Q: What does PET-MAD-S 1.6 (machine-learned potential) give for Mo3NbTa2 in R-3m?
A: The lowest optical phonon at the zone centre (negative if imaginary) is 110.1 cm⁻¹.

Q: What does DFT-PBEsol give for Ca2SeF2 in P-3m1?
A: The lowest optical phonon at the zone centre (negative if imaginary) is 150.4 cm⁻¹, the mean electronic relative permittivity is 3.727, the long-wavelength refractive index (mean over directions) is 1.931 and the birefringence (extraordinary less ordinary index) is -0.133.

Q: What does MACE-MPA-0 (machine-learned potential) give for Zn2Sn2SiO8 in C2/m?
A: The lowest optical phonon at the zone centre (negative if imaginary) is -207.1 cm⁻¹.

Q: What does DFT-PBEsol give for CdIn2SrCl6 in R3?
A: The lowest optical phonon at the zone centre (negative if imaginary) is 42.87 cm⁻¹, the mean electronic relative permittivity is 3.754, the long-wavelength refractive index (mean over directions) is 1.938 and the birefringence (extraordinary less ordinary index) is -0.033.